monoclinic Bi3SbS4Br4 (Pm, no. 6) by PBE+D3 (remark: doubtful: it includes the strain energy of another functional's geometry) → excess enthalpy over a mechanical mixture of Pnma SbSBr and Pnma BiSBr 0.957 meV atom⁻¹